First-principles data

Calculations on Heusler CrFe₂Si with r2SCAN yield a highest spin moment in any atom-centred sphere of 2.00 μB.